Simulation summary

gaseous Co(CO)2(NO)(py), name: dicarbonyl(nitrosyl)(pyridine)cobalt
functional: ωB97X-D3(BJ)
bond angle ∠(N–Co–N): 111 °